DFT results

formula & symmetry & system & theory & remark & result \\
\hline
PNO$_2$F$_6$ & C2/m & - & r2SCAN+D3(BJ) & doubtful & hole effective mass (harmonic mean over directions) 8.954 m_e \\
YGaSnSi & P4/mmm & +3% biaxial strain in the (110) plane & MACE-MPA-0 (machine-learned potential) & - & average volume per atom 22.2 Å³ per atom \\